Crystal	Space group	System	Functional	Remark	Result
the reaction CH2C(O)CHCHCHC* + O* → CH2C(O)CCHCHC* + OH* on Rh(211)	-	-	optB88-vdW//rev-vdW-DF2	the same calculation in rev-vdW-DF2 missed its lab check	activation barrier from the separately adsorbed reactants 1.16 eV
adsorbed CH3CH(CH3)CH3 on Al/Rh-terminated RhAl(110)	-	-	rev-vdW-DF2	this method missed its lab check on binding energies	harmonic free energy of adsorption at 10 Pa (200 °C) 0.62 eV; harmonic free energy of adsorption at 10 Pa (300 °C) 0.84 eV; harmonic free energy of adsorption at 10 Pa (400 °C) 1.07 eV
SiCl3F* -> SiCl2F* + Cl* on IrSi(011) with Si termination, in the b < a < c setting	-	-	optB88-vdW//rev-vdW-DF2	not checked against measurements	reaction energy (each species adsorbed separately) -1.51 eV
a-InGaZnO (In:Ga:Zn = 1:1:2) with one O atom replaced by F	-	at an O site with original bond lengths of 1.88 and 1.88 Å (Zn–O) and 2.08 Å (In–O), EF at the CBM, relative to ½F2 and ½O2	HSE06 (relaxed in HSE06)	a learned potential made the glass; not checked against measurements; one site in one model; may include the glass's own relaxation	formation energy (charge +1) -0.98 eV
bare TiN(100) slab	-	reaction Ru(tmm)(CO)3 → Ru(tmm)(CO)2* + CO* (Ru(tmm)(CO)3 = tricarbonyl(trimethylenemethane)ruthenium) at a full inhibitor layer of hexanethiol (bound by HexSH → C6H13S* + ½ H2; 5.6 per nm²), less one molecule per cell,, cell footprint 1.78 nm²	rev-vdW-DF2//r2SCAN+rVV10	not checked against measurements	reaction energy (from the separated reactants to the adsorbed products) 1.90 eV
fluorinated beta-Ga2O3(010), 11.6 F/nm²	-	ligand transfer F* + AlCl(CH3)2 → Cl* + AlF(CH3)2, which hands Cl to a top Ga atom (originally bonded to 3 F and 2 O; already with 2 Cl in place of as many F), simulation cell with a 1.37 nm² cross-section parallel to the surface	r2SCAN+rVV10	not checked against measurements; other bonds change too; the surface is metastable, as it has a lower form	reaction energy (from the separated reactants to the adsorbed products, before desorption) -1.81 eV
bixbyite In2O3	Ia-3	interstitial O, charge -1, spin 1/2, about C1 symmetry, nucleus: O with 4 In at 2.10 to 2.42 Å and 1 O at 2.23 Å, 2.23 Å from the atom with the most spin	r2SCAN on HSE06 geometries	this charge is never the stable one	quadrupole coupling eQVzz/h of ¹⁷O -3.61 MHz; net spin on the atom (in its Voronoi cell) 0.268 electrons
non-crystalline SiO2 with 4.1 surface OH per nm²	-	reaction O-SiH(NMe2)2* → O-SiH(NMeCH2)* + HNMe2 (hydrogen transfer between ligands; following O-H* + SiH(NMe2)3 → O-SiH(NMe2)2* + HNMe2; the grafted Si is bonded to one O of the surface), cell cross-section 1.45 nm² parallel to the surface	ωB97M-V//r2SCAN+rVV10	not checked against measurements; one patch of a glass that a learned potential made	reaction energy (to the separated products, at the best site found) 2.75 eV
FeAl6	Cmcm	r2SCAN-relaxed structure, b < a < c	HSE06 + Boltzmann transport with a constant mean free path	the same calculation in r2SCAN missed its lab check; a component's sign depends on the scattering that is assumed; so anisotropic that a polycrystal's value can lie far from the mean	ordinary weak-field Hall coefficient at 295 K (negative if electron-like) (field along a) -1.64 ×10⁻¹⁰ m³/C; ordinary weak-field Hall coefficient at 295 K (negative if electron-like) (field along b) -3.95 ×10⁻¹⁰ m³/C; ordinary weak-field Hall coefficient at 295 K (negative if electron-like) (field along c) 12.5 ×10⁻¹⁰ m³/C; ordinary weak-field Hall coefficient at 295 K (negative if electron-like) (averaged over directions) 2.29 ×10⁻¹⁰ m³/C
an isolated pair of neutral P and Hf atoms	-	lowest electronic state found, spin-unrestricted	scalar-relativistic r2SCAN	-	expectation value of S² (0.6 Å apart) 0.75; expectation value of S² (0.7 Å apart) 0.76; expectation value of S² (0.8 Å apart) 0.75; expectation value of S² (0.9 Å apart) 0.75; expectation value of S² (1 Å apart) 3.76; expectation value of S² (1.1 Å apart) 3.76
gaseous LaCp3	-	name: tris(cyclopentadienyl)lanthanum	PBE0-D3(BJ)//ωB97X-D3(BJ)	not checked against measurements	vertical ionization energy 7.24 eV; adiabatic ionization energy 7.20 eV; vertical electron affinity 0.31 eV; adiabatic electron affinity 0.49 eV; anion vertical detachment energy 0.43 eV
clean (0001) facet of Ru	-	reaction HfCp(NMe2)3 → Hf(C5H5)(NMe2)2* + NMe2* (HfCp(NMe2)3 = (cyclopentadienyl)tris(dimethylamido)hafnium) at a full inhibitor layer of methanethiol (bound by MeSH → CH3S* + ½ H2; 6.3 per nm²), less one molecule per cell,, 1.57 nm² periodic slab, gas held at 10 Pa	transition-state theory on optB88-vdW//r2SCAN+rVV10	not checked against measurements; the inhibitors move aside, over an unknown barrier; the product can fall back, so it assumes a further step that takes 1 s; with estimated vibrations	log10 of the net rate per site in s⁻¹, ignoring competing reactions (150 °C) -36.3; log10 of the net rate per site in s⁻¹, ignoring competing reactions (250 °C) -33.3; log10 of the net rate per site in s⁻¹, ignoring competing reactions (350 °C) -31.2
single Pt atom on free-standing ML 1H-TaS2 with one empty S column	-	adsorption configuration, supercell of 46 atoms excluding the adatom	rev-vdW-DF2	-	work function (on the atom's side) 5.86 eV
gaseous CF3CF2CHF2⁻	-	doublet, much stretched, anion of: 1,1,1,2,2,3,3-heptafluoropropane	ωB97X-D3(BJ)	the ion is at best metastable	shortest C-F distance 1.346 Å; shortest C-H distance 1.087 Å; shortest C-C distance 1.473 Å
one Li atom on substrate-free monolayer 1H-MoSe2 with one vacant Mo site	-	-	r2SCAN+rVV10	not checked against measurements; the atom falls into the opening, which then holds it; a hop in from further out wasn't calculated; leaving the opening costs more	barrier to pass through the sheet from where it lands 0.00 eV
amorphous Si3N4 with 4.3×10¹⁴ cm⁻² NH2 and 4.3×10¹⁴ cm⁻² NH	-	reaction N-H* + HfCl4 → N-HfCl3* + HCl at a full inhibitor layer of pivalic acid (bound by tBuCOOH + NH2* → C5H9O2* + NH3; 3.4 per nm²), less one molecule per cell,, cell footprint 1.16 nm²	r2SCAN+rVV10	not checked against measurements; from a constrained structure, not a true saddle; its edge-sharing tetrahedra may be unusually reactive; one patch of a glass that a learned potential made; the slab has a lower form; the true top may be higher	transition-state energy (relative to the separated reactants) 0.49 eV; activation barrier (from the adsorbed state) 1.88 eV; shift of the transition-state energy by the inhibitor (inhibited less uninhibited surface, each at its best site) 1.78 eV